DFT results

## Nb2C in Pnma, (010) surface, 7.7 Å film
r2SCAN results
average nearest-neighbour interatomic distance: 2.122 Å
extent of the slab's atomic coordinates along the surface normal: 6.154 Å
shortest interatomic contact: 2.045 Å

## Se8 Sn1 V2 Zr1 in C2
r²SCAN+D3(BJ) results
E_form: -0.85 eV per atom